Calculated properties

At the rev-vdW-DF2//r2SCAN+rVV10 level, the etch step *RuCl + *Cl → RuCl2(g) (the Ru is an adatom, and takes Cl from the terrace) on RuAl(110) bearing 1.0 Cl per nm² on the terrace (periodic surface cell, 1.00 nm² in area) (remark: not checked against measurements; its electronic state is in doubt; r2SCAN+rVV10's magnetism here may be an artefact) shows a reaction energy to the adsorbed products, before desorption of 0.30 eV. At the r2SCAN+rVV10 level, a Pd interstitial in 2H-MoTe2 shows a nearest-neighbour Pd–Te distance, charge state 0 of 2.51 Å.